DFT results

AgW(PO4)2 (C2/m) by HSE06 → calculated minimum vertical gap between the valence and conduction bands 1.84 eV